Simulation summary

We ran rev-vdW-DF2//r²SCAN+rVV10 on the reaction Hf(NMe2)4 → HfC8H24N4(H)* (in which the surface's O-H bond parts, with what it took from the surface in brackets; Hf(NMe2)4 = tetrakis(dimethylamido)hafnium) at a full inhibitor layer of pyrrole (bound by pyrrole + OH* → C4H4N* + H2O; 3.3 per nm²) on amorphous HfO2 with 6.7×10¹⁴ OH/cm² (surface cell area 1.19 nm²) (remark: not checked against measurements; from a constrained structure, not a true saddle; one patch of a glass that a learned potential made; the top may be a constrained point on the way into the layer) and found that its transition-state energy referenced to the reactants at infinite separation is -0.46 eV and its increase in TS energy caused by the inhibitor, relative to the uninhibited surface, each at its best site is 1.42 eV.

When the gas-phase reaction Rh(C5Me5)(chd) + NH3 → Rh(NH2)(chd) + C5Me5H (chd: 1,3-cyclohexadiene) is calculated with transition-state theory on PBE0-D3(BJ) (remark: not checked against measurements; the saddle lies below the separated products; the barrier from the reactants' complex may be much higher), the log10 k_eff (s⁻¹) per molecule at 100 Pa co-reactant pressure and 200 °C is -18.0, the log10 k_eff (s⁻¹) per molecule at 100 Pa co-reactant pressure and 300 °C is -14.5 and the log10 k_eff (s⁻¹) per molecule at 100 Pa co-reactant pressure and 400 °C is -12.1.

We ran r²SCAN+rVV10 on GeCl4 on Si(100)-(2×1) with each dimer atom capped by a single H (0.85 intact molecules per nm²) (remark: at best metastable, as a reacted form is lower in r2SCAN+rVV10) and found that its smallest interatomic distance between non-bonded adsorbate Ge and surface H atoms is 3.10 angstrom and its maximum change in Ge–Cl bond length upon adsorption is 0.006 angstrom.

We ran PBE0-D3(BJ)/SMD//B3LYP-D4 on the Si–H hydrolysis step for Si(SiH3)3-H in water, facilitated by HF (silicon cluster model) (3 additional explicit water molecules, 1 M etchant, associative mechanism) (remark: this method missed its lab check; the change with temperature is unreliable) and found that its log10(k_Eyring/s⁻¹) per bond at 80 °C with 1 mol/L etchant is -7.9.

We ran r2SCAN on H interstitial in 2:1:3 (In:Ga:Zn) amorphous In-Ga-Zn oxide (charge +1 (hydroxyl), O–Zn bond length 2.05 Å, O–In 2.20 and 2.50 Å, H to next O 2.22 Å) (remark: a learned potential made the glass; this method's wavenumbers just missed their lab check) and found that its O-H stretching mode frequency (harmonic) is 3668 cm^-1, its O–H distance is 0.970 angstrom and its q_Bader(H) is 0.57 e.

We ran rev-vdW-DF2//r²SCAN+rVV10 on the etch step PF3(g) → F (on 1 Ti) + PF2 (on 1 O and 1 Ti) (PF3 breaking its P-F bond) on bare rutile TiO2(110) (1.15 nm² cell) (remark: not checked against measurements; sensitive to the slab's thickness) and found that its adsorption energy before reaction (negative if bound) is -0.48 eV and its energy of the product relative to the separated reactants is -1.46 eV.

When SiO* → O* + Si* on Al/Sc-terminated Al3Sc(111) is calculated with r²SCAN+rVV10//rev-vdW-DF2 (remark: the same calculation in rev-vdW-DF2 missed its lab check), the energy barrier for the surface reaction from the adsorbed initial state is 0.16 eV and the Ea,app (from the gas-phase reactant) is -2.81 eV.

We ran r²SCAN on HSE06 geometries on Ga on Sn's site in rutile SnO2 (P42/mnm) (charge 0, spin 1/2, about C2v symmetry, nucleus: Sn with 6 O at 2.05 to 2.08 Å, 4.19 Å from the atom with the most spin, mean of 4 alike) and found that its net spin within the atom's Voronoi cell is -0.001 electrons.

When the reaction Si-Si + H2O → Si-OH + H-Si of one molecule with one Si-Si bond in hydrogenated amorphous silicon carbide (SiC:H) with 42% H (modelled as Si40C44H60) (at one 2.49 Å bond picked for a low product, with the attacked Si bonded to 1 H, 2 C and 1 Si, and the leaving Si to 3 C and 1 Si at angles of 98°, 107° and 135° to the bond, at the transition state) is calculated with r²SCAN+rVV10 (remark: the glass is a bond-switching model), the ν_imag (rest of the glass frozen) is 77 cm^-1, the separation between the attacked Si and the departing Si is 2.88 angstrom, the Si–O distance (attacked atom to the molecule's O) is 2.17 angstrom, the distance between the O of the molecule and the transferred H is 0.97 angstrom and the Si(leaving)–H(transferred) distance is 3.12 angstrom.

We ran PBEsol on rescaled r²SCAN geometries on a free-standing 0.59 nm diameter [001] nanowire of IrSi (Pnma) (12 atoms per repeat, as Ir6Si6) (remark: not checked against measurements; partly reconstructed from the ideal cut) and found that its E − E_bulk per atom at 0 K is 1.582 eV atom⁻¹ and its excess energy per unit nominal surface area at 0 K is 2.64 J m⁻².

When an ordered monolayer of the carboxylic acid C19H38O2 (R-COOH → RCOO* + ½ H2, R = octadecyl) on Mo(110) (clean surface) (packing density 4.77 molecules/nm², 1 per supercell) is calculated with optB88-vdW on rev-vdW-DF2 geometries (remark: not checked against measurements; a carboxylate has bent over, and binds through its carbon too), the monolayer formation energy per molecule from the uncoated substrate and the vapor (negative values favorable) is -4.32 eV.

When Al(N(CH3)2)2Cl adsorbed on the Al/Rh-terminated RhAl(110) surface is calculated with r²SCAN+rVV10//rev-vdW-DF2 (remark: the same calculation in rev-vdW-DF2 missed its lab check on binding energies), the ΔG of adsorption at 200 °C and a pressure of 10 Pa, harmonic adsorbate model is -1.38 eV, the ΔG of adsorption at 300 °C and a pressure of 10 Pa, harmonic adsorbate model is -1.06 eV and the ΔG of adsorption at 400 °C and a pressure of 10 Pa, harmonic adsorbate model is -0.75 eV.